{"compound": "aluminum and tungsten co-doped HfO₂, monoclinic P21/c polymorph, 12.5% and 6.25% of cation sites respectively", "system": "fully relaxed Hf₂₆Al₄W₂O₆₄ supercell, one special quasi-random structure", "method": "LDA", "remark": "not checked against measurements", "shortest edge length of the pseudo-cubic unit cell [Å]": 5.006, "pseudocubic lattice parameter b_pc, with a_pc ≤ b_pc ≤ c_pc [Å]": 5.056, "longest pseudocubic axis [Å]": 5.221}
{"compound": "Y/W co-doped tetragonal HfO₂ (P42/nmc) with 12.5% Y and 6.25% W on the cation sites", "system": "fully relaxed Hf₂₆Y₄W₂O₆₄ supercell, one special quasi-random structure", "method": "r²SCAN", "remark": "not checked against measurements; the tetragonal cell is distorted, and is tetragonal only on average", "shortest edge length of the pseudo-cubic unit cell [Å]": 5.089, "pseudocubic lattice parameter b_pc, with a_pc ≤ b_pc ≤ c_pc [Å]": 5.123, "longest pseudocubic axis [Å]": 5.216}
{"compound": "polar orthorhombic HfO₂ (space group 29) with cation-site Sc at 12.5% and compensating O vacancies on 3.12% of the O sublattice", "system": "film constrained in plane to the (001) net of the polar phase, biaxially strained by 0%, own lowest-energy orientation, alloy modeled by one Hf₂₈Sc₄O₆₂ SQS", "method": "r²SCAN", "remark": "not checked against measurements", "shortest edge length of the pseudo-cubic unit cell [Å]": 5.041, "pseudocubic lattice parameter b_pc, with a_pc ≤ b_pc ≤ c_pc [Å]": 5.070, "longest pseudocubic axis [Å]": 5.220}
{"compound": "non-polar orthorhombic (Pbcn) HfO2 with Ca on 3.12% of the cation sites and Ta on 6.25% of the cation sites", "system": "stress-free, one quasi-random Hf29Ta2CaO64 cell", "method": "LDA", "remark": "not checked against measurements", "shortest edge length of the pseudo-cubic unit cell [Å]": 4.879, "pseudocubic lattice parameter b_pc, with a_pc ≤ b_pc ≤ c_pc [Å]": 5.150, "longest pseudocubic axis [Å]": 5.651}
{"compound": "tetragonal (P42/nmc) ZrO2 with Ho on 12.5% of the cation sites and compensating vacancies on 3.12% of the O sites", "system": "stress-free, one quasi-random Zr28Ho4O62 cell", "method": "r²SCAN", "remark": "not checked against measurements", "shortest edge length of the pseudo-cubic unit cell [Å]": 5.139, "pseudocubic lattice parameter b_pc, with a_pc ≤ b_pc ≤ c_pc [Å]": 5.140, "longest pseudocubic axis [Å]": 5.174}
{"compound": "tetragonal (P42/nmc) ZrO2 with Y on 3.12% of the cation sites and Cl on 1.56% of the anion sites", "system": "stress-free, one quasi-random Zr31YO63Cl cell", "method": "r2SCAN+rVV10", "remark": "not checked against measurements", "shortest edge length of the pseudo-cubic unit cell [Å]": 5.116, "pseudocubic lattice parameter b_pc, with a_pc ≤ b_pc ≤ c_pc [Å]": 5.118, "longest pseudocubic axis [Å]": 5.248}
{"compound": "antipolar orthorhombic (Pbca) Hf0.5Zr0.5O2 with Ba on 3.12% of the cation sites and Ta on 6.25% of the cation sites", "system": "stress-free, one quasi-random Zr15Hf14Ta2BaO64 cell", "method": "r2SCAN+rVV10", "remark": "not checked against measurements", "shortest edge length of the pseudo-cubic unit cell [Å]": 5.027, "pseudocubic lattice parameter b_pc, with a_pc ≤ b_pc ≤ c_pc [Å]": 5.084, "longest pseudocubic axis [Å]": 5.255}
{"compound": "tetragonal (P42/nmc) Hf0.5Zr0.5O2 with Al on 6.25% of the cation sites and Cl on 3.12% of the anion sites", "system": "stress-free, one quasi-random Hf15Zr15Al2O62Cl2 cell", "method": "r2SCAN+rVV10", "remark": "not checked against measurements", "shortest edge length of the pseudo-cubic unit cell [Å]": 5.087, "pseudocubic lattice parameter b_pc, with a_pc ≤ b_pc ≤ c_pc [Å]": 5.091, "longest pseudocubic axis [Å]": 5.244}